Computed values

[PBE+rVV10L] orthorhombic RbYCdAs2 (010) surface (space group Cmc21, No. 36), film thickness 15.0 Å (remark: doubtful: it includes the strain energy of another functional's geometry): surface formation energy = 1.0 J/m2
[PBE] monoclinic InGa2Al3Sb6 (100) surface (space group C2, No. 5), film thickness 20.0 Å: surface formation energy = 0.5 J/m2
[PBEsol] trigonal PtNi2 (10-11) surface (space group P-3m1, No. 164), film thickness 8.5 Å: surface formation energy = 2.4 J/m2
[rev-vdW-DF2] WC-type niobium(III) nitride (11-20) surface, film thickness 10.2 Å (remark: doubtful: it includes the strain energy of another functional's geometry): surface formation energy = 3.3 J/m2
[PET-OMAD-S (machine-learned potential)] NbW (space group Cmmm), (100) surface, 8.1 Å film: surface formation energy = 3.3 J/m2
[SevenNet-0 (machine-learned potential)] monoclinic GaAlAsP (010) surface (space group Cm, No. 8), film thickness 5.9 Å: surface formation energy = 0.7 J/m2
[LDA] cubic Ti2MoAl (110) surface (space group Fm-3m, No. 225), film thickness 4.4 Å: surface formation energy = 2.5 J/m2
[LDA] thortveitite-type indium pyrosilicate (110) surface, film thickness 10.3 Å: surface formation energy = 1.1 J/m2
[r²SCAN] rhombohedral RuNi (10-10) surface (space group R-3m, No. 166), film thickness 3.8 Å (remark: doubtful: it includes the strain energy of another functional's geometry): surface formation energy = 2.8 J/m2
[PBE] InBi (space group P4/nmm), (100) surface, 9.9 Å film: surface formation energy = 0.4 J/m2
[AM05] rock-salt ZrN (space group Fm-3m), (110) surface, 9.6 Å film (remark: doubtful: it includes the strain energy of another functional's geometry): surface formation energy = 2.9 J/m2
[PET-OMat-S (machine-learned potential)] tetragonal MnAu2 (001) surface (space group I4/mmm, No. 139), film thickness 13.0 Å: surface formation energy = 1.2 J/m2
[PBEsol] ZrTiO4 (space group P2/c), (001) surface, 12.7 Å film: surface formation energy = 1.1 J/m2
[PBE] trigonal Mg2CdO3 (10-10) surface (space group P-3m1, No. 164), film thickness 8.1 Å: surface formation energy = 2.1 J/m2
[PET-OMat-S (machine-learned potential)] 2H-LiNbS2 (space group P63/mmc), (10-10) surface, 8.7 Å film: surface formation energy = 1.3 J/m2
[PET-OMat-S (machine-learned potential)] tetragonal MnFeNi (110) surface (space group I4mm, No. 107), film thickness 5.2 Å (remark: not the ground state): surface formation energy = 2.3 J/m2
[SevenNet-l3i5 (machine-learned potential)] orthorhombic HfZr2CN2 (001) surface (space group Immm, No. 71), film thickness 19.6 Å: surface formation energy = 1.7 J/m2
[PBEsol] orthorhombic ZrPtGe2 (010) surface (space group Pmn21, No. 31), film thickness 18.6 Å: surface formation energy = 1.3 J/m2
[PBEsol] orthorhombic HfTa2C3 (001) surface (space group Immm, No. 71), film thickness 4.8 Å (remark: doubtful: it includes the strain energy of another functional's geometry): surface formation energy = 4.2 J/m2
[MACE-MPA-0 (machine-learned potential)] monoclinic MgSiO3 (magnesium metasilicate) (space group C2/m, No. 12), (001) surface plane, film thickness 11.1 Å: surface formation energy = 1.4 J/m2
[PBE] rock-salt SrS (space group Fm-3m), (110) surface, 8.5 Å film: surface formation energy = 0.8 J/m2
[r2SCAN+rVV10] orthorhombic Mo3Al (010) surface (space group Immm, No. 71), film thickness 4.4 Å (remark: doubtful: it includes the strain energy of another functional's geometry): surface formation energy = 2.8 J/m2
[PBEsol] rhombohedral InScZnO4 (11-20) surface (space group R3m, No. 160), film thickness 3.4 Å: surface formation energy = 0.9 J/m2
[PBE+D3] orthorhombic GeSe2 (germanium(IV) selenide) (space group Fdd2, No. 43), (010) surface plane, film thickness 9.7 Å (remark: doubtful: it includes the strain energy of another functional's geometry): surface formation energy = 0.4 J/m2
[PBEsol] tetragonal TiNb (110) surface (space group I41/amd, No. 141), film thickness 9.1 Å: surface formation energy = 2.1 J/m2
[PET-MAD-S 1.6 (machine-learned potential)] orthorhombic LaVN2F2 (110) surface (space group Imma, No. 74), film thickness 5.3 Å: surface formation energy = 0.7 J/m2
[optB86b-vdW] corundum-type gallium sesquioxide (0001) surface, film thickness 6.7 Å (remark: doubtful: it includes the strain energy of another functional's geometry): surface formation energy = 1.3 J/m2
[LDA] tetragonal TiZrCN (110) surface (space group P4/mmm, No. 123), film thickness 9.0 Å (remark: doubtful: it includes the strain energy of another functional's geometry): surface formation energy = 1.6 J/m2
[PET-OMat-S (machine-learned potential)] cubic Sn (elemental tin) (space group Fm-3m, No. 225), (110) surface plane, film thickness 5.1 Å: surface formation energy = 0.3 J/m2 [lab value: Sn (I41/amd): mean surface energy = 0.685 J/m² (in Sn vapour, wire stretching)]
[PBEsol] TiSi (space group Cmmm), (100) surface, 10.8 Å film: surface formation energy = 1.8 J/m2
[Stillinger-Weber (force field)] monoclinic Cd3Zn2S5 (010) surface (space group Cm, No. 8), film thickness 8.1 Å: surface formation energy = 1.0 J/m2
[PBEsol] HfTiSi2 (space group P21/m), (010) surface, 7.4 Å film: surface formation energy = 2.1 J/m2